With r²SCAN ΔSCF, we obtain for a Ga atom (with a share of the trapped electrons; neighbours O at 1.86, 1.87 and 1.92 Å; nearest metal Ga at 2.43 Å; 1.75 Å from the defect) at an O vacancy (charge 0; the missing O was bonded to 2 Ga and 1 Zn; nearest metals Ga at 1.4 Å, Ga at 1.7 Å, Zn at 2.3 Å, Ga at 3.1 Å and Ga at 3.1 Å) in amorphous GaZnO_x (Ga/Zn = 2/1) (remark: not checked against measurements; a learned potential made the glass) a Ga 2p chemical shift in binding energy, referenced to the average of all Ga sites in the defect-free film of -0.61 eV.
Calculations on one F atom on free-standing graphene with one divacancy (V2) with r²SCAN+rVV10 (remark: barely checked against measurements) yield a binding energy at the most stable site (relative to the free atom, positive if bound) of 2.64 eV, a deepest-site energy referenced to half the gas-phase F2 energy, negative if favorable of -1.80 eV and an energy of the most stable site referenced to the pristine-sheet adatom of -1.13 eV.